formula, space group, theory, result, lab value
γ-TiAl, P4/mmm, r²SCAN, unit cell dimension a 2.815 Å; unit cell dimension c 4.054 Å; D_calc 3.870 g cm⁻³; mean nearest-neighbor separation 2.815 Å; average distance from Ti to its 12 nearest neighbors 2.832 Å, "TiAl (L1_0, P4/mmm): density 3.89 g/cm³; TiAl (tetragonal P4/mmm): a = 2.826, c = 4.074 Å (phase in multiphase Dy-doped Ti-Al alloy, XRD Rietveld refinement)"
CeS2, "Fm-3m, #225", LAK, median of the optical transition energies 2.434 eV, -